DFT results

compound & symmetry & method & density of states within about 0.2 eV of the Fermi energy [states/eV per atom] \\
\hline
LaZnSi$_3$ & I$\bar{4}$m2 & HSE06 & 0.298 \\